{"formula": "Pd cluster with 2 atoms on Ag(111)", "case": "lowest-energy structure found, unreacted with the surface", "xc": "RPBE", "remark": "the same calculation in r2SCAN+rVV10 missed its lab check; this method wrongly makes the bulk metal magnetic", "E/atom above the bulk metal [eV]": 0.87}
{"formula": "3-atom Re cluster on the clean buckled-dimer Ge(100)-p(2×2) surface", "case": "putative ground state, reactive adsorption included", "xc": "DFT (PBEsol)", "remark": "the same calculation in r2SCAN+rVV10 missed its lab check; may include a change of the surface itself; an atom lies within the surface; the lowest form lies wholly beneath the top layer; it reacts with the surface, and a lower structure may well be missing", "E/atom above the bulk metal [eV]": 1.17, "Eb/n relative to isolated gas-phase atoms (positive = bound) [eV]": 7.62}
{"formula": "a 4-atom Nb cluster on bare Si(100), with buckled dimers (p(2×2))", "case": "lowest form found, unreacted with the surface", "xc": "rev-vdW-DF2", "remark": "the same calculation in r2SCAN+rVV10 missed its lab check; an atom lies within the surface; may include a change of the surface itself; a cluster fell apart in this method; the flat form isn't level", "E/atom above the bulk metal [eV]": 0.69}
{"formula": "Au_5 cluster on a 1T-SnS2 monolayer", "case": "lowest-energy structure found, unreacted with the surface", "xc": "r2SCAN+rVV10", "remark": "this method missed its lab check", "E/atom above the bulk metal [eV]": 1.29, "Eb/n relative to isolated gas-phase atoms (positive = bound) [eV]": 2.52, "fragmentation energy into adsorbed clusters of 3 and 2 atoms [eV]": 1.54}